{"compound": "PtRhMg₄", "space_group": "#123", "method": "r²SCAN", "magnetic moment per atom [μ_B/atom]": 0.0}
{"compound": "KRbSi₂H₆", "space_group": "#6", "method": "GGA-PBE", "magnetic moment per atom [μ_B/atom]": 0.0}